Calculated properties

Q: What does HSE06 hybrid DFT give for interstitial F in amorphous In-Ga-O with an In/Ga atomic ratio of 1/1 (electron chemical potential at the CBM, ½F2 as the reservoir) (remark: a learned potential made the glass; not checked against measurements)?
A: The formation energy spread (1σ) over sites at charge -1 is 0.16 eV.

Q: What does r2SCAN with semicore states give for an In atom (bonded to 5 O at 2.09 to 2.27 Å) in amorphous In-Ga-Zn-O (In:Ga:Zn = 2:2:1) (melt-quench model no. 6, without defects) (remark: such values missed their lab check, which had only other elements; a learned potential made the glass)?
A: The ¹¹⁵In NQCC (C_Q) is 196 MHz.